Computed values

When a La<sub>In</sub> center in zincblende InAs is calculated with DD-RSH-CAM (remark: this charge state isn't settled), the distance from the La atom to its nearest neighbour, As (charge +1) is 2.87 Å, the displacement of the La atom from the lattice site (charge +1) is 0.90 Å, the distance from the La atom to its nearest neighbour, As (charge 0) is 2.83 Å and the displacement of the La atom from the lattice site (charge 0) is 0.36 Å.